{"formula": "intermetallic Ca2SmIr", "sg": "No. 63", "xc": "HSE03", "volume per atom [Å3/atom]": 31.3}